{"formula": "Nb3TeBr3Cl4", "sg": "P3m1", "xc": "r2SCAN+rVV10 shifted to the HSE06 gap", "refractive index extrapolated to infinite wavelength": 2.58, "electronic part of the relative permittivity (ε_el)": 6.66, "refractive index at 589 nm": 2.49, "long-wavelength birefringence": 0.325, "birefringence (λ = 589 nm)": 0.250, "direct absorption edge (α = 1 μm⁻¹) [eV]": 1.59}
{"formula": "V", "sg": "Fd3̄m", "xc": "r2SCAN", "V 3d PDOS at E_F (states/eV/V atom)": 1.30}
{"formula": "GaRh₃Sr₂", "sg": "R3̄m", "xc": "r2SCAN", "remark": "metallic, and in good metals electrons carry most of the heat", "Pugh's ductility index (B/G)": 2.47, "v_l [km/s]": 4.44, "shear sound velocity [km/s]": 2.28, "mean acoustic wave velocity [km/s]": 2.55, "Debye temperature θ_D [K]": 284, "minimum lattice thermal conductivity [W/m·K]": 0.70}
{"formula": "NASICON-type NaTi₂As₃O₁₂", "xc": "r2SCAN", "m_h (∥ ab) [m₀]": 1.6, "effective mass of holes in the c direction [m₀]": 6.3}
{"formula": "Ca2HfZrP4", "sg": "P2/m", "xc": "r2SCAN", "remark": "metallic, and in good metals electrons carry most of the heat", "Pugh's ductility index (B/G)": 1.43, "v_l [km/s]": 6.00, "shear sound velocity [km/s]": 3.61, "mean acoustic wave velocity [km/s]": 3.99, "Debye temperature θ_D [K]": 430, "minimum lattice thermal conductivity [W/m·K]": 0.96}
{"formula": "C₁₄H₁₂CdN₆O₂S₂", "sg": "P2₁/c", "xc": "r2SCAN+rVV10", "CBM effective mass [m₀]": 7.70}
{"formula": "As2Se2S", "sg": "C2/m", "xc": "GW (G0W0 from r2SCAN)", "calculated minimum vertical gap between the valence and conduction bands [eV]": 1.24, "Z factor at the valence band edge": 0.75, "quasiparticle residue at the bottom of the conduction band": 0.77, "calculated fundamental gap including spin–orbit effects [eV]": 1.21, "calculated lowest direct bandgap including spin-orbit interaction [eV]": 1.21, "measured": "As2Se2S (amorphous): optical gap 1.94 eV"}
{"formula": "PaMnF₆", "sg": "R3̄", "xc": "r2SCAN+U", "E(VB) − E(VB−1) in the spin channel of the valence-band maximum [eV]": 2.50}
{"formula": "Cu₂PdZr", "sg": "Cmcm", "xc": "r2SCAN", "formation enthalpy [eV/atom]": -0.4}
{"formula": "GaZn₃Ir₂", "sg": "C2/c", "xc": "r2SCAN", "spectral width of the hyperbolic regime [eV]": 0.00, "interband ε_2 averaged over 800–2500 nm": 32}
{"formula": "Zn₃Ti₃C", "sg": "Fd3̄m", "xc": "r2SCAN", "remark": "metallic, and in good metals electrons carry most of the heat", "Pugh's ductility index (B/G)": 1.44, "v_l [km/s]": 6.65, "shear sound velocity [km/s]": 4.00, "mean acoustic wave velocity [km/s]": 4.42, "Debye temperature θ_D [K]": 552, "minimum lattice thermal conductivity [W/m·K]": 1.4}
{"formula": "Zn₃Ir₂Ca₃", "sg": "Cmcm", "xc": "r2SCAN", "mean atoms-in-molecules (AIM) basin volume for Ca [Å³]": 14.7, "mean atoms-in-molecules (AIM) basin volume for Ir [Å³]": 31.1, "mean atoms-in-molecules (AIM) basin volume for Zn [Å³]": 21.3}
{"formula": "SnRuCe", "sg": "C2/m", "xc": "r2SCAN", "principal component of the electric field gradient at the ruthenium site [×10²¹ V/m²]": 23.0, "η_Q(Ru)": 0.10, "magnitude of e²qQ/h at the Ru site [MHz]": 256, "highest zero-field quadrupole resonance frequency of the Ru nuclei [MHz]": 76.7, "principal component of the electric field gradient at the tin site [×10²¹ V/m²]": -15.4, "η_Q(Sn)": 0.87}
{"formula": "Ba2Pd6BSb", "sg": "R-3m", "xc": "r2SCAN", "principal component of the electric field gradient at the barium site [×10²¹ V/m²]": -0.33, "η_Q(Ba)": 0.00, "magnitude of e²qQ/h at the Ba site [MHz]": 1.89, "highest zero-field quadrupole resonance frequency of the Ba nuclei [MHz]": 0.945, "principal component of the electric field gradient at the palladium site [×10²¹ V/m²]": -5.71, "η_Q(Pd)": 0.52}
{"formula": "RhRb₄TeCl₁₂", "sg": "P4/mmm", "xc": "r2SCAN+rVV10", "formation enthalpy [eV/atom]": -1.5}
{"formula": "Al₂Au₄ScLa", "sg": "R3̄m", "xc": "r2SCAN", "formation enthalpy [eV/atom]": -0.7}